r2SCAN meta-GGA run on monoclinic La2PdNiCu(010) [P2_1/m], 8.3 Å thick layer finished: workfunction = 2.82 eV
GGA-PBEsol run on Ta4Rh5 [I4/mmm], (100) surface, 16.8 Å film finished: workfunction = 4.38 eV
HSE12s run on trigonal MoPd2Au2(10-10) [P-3m1], 4.8 Å thick layer finished: workfunction = 4.75 eV
r2SCAN+SOC run on rhombohedral NbMo6(10-10) [R-3], 6.8 Å thick layer finished: workfunction = 4.36 eV
mBEEF run on tetragonal Nb3Ge2(100) [P4/mbm], 13.6 Å thick layer finished: workfunction = 4.29 eV
r2SCAN+rVV10 run on Ni2AgCu5 [Pmm2], (110) surface, 6.2 Å film finished: workfunction = 4.89 eV
MS1 run on tetragonal Hf2TaRu(110) [P4/mmm], 6.8 Å thick layer finished: workfunction = 4.17 eV
GGA-PBEsol run on Co3Pd, (0001) surface slab, with a thickness of about 8 Å finished: workfunction = 5.12 eV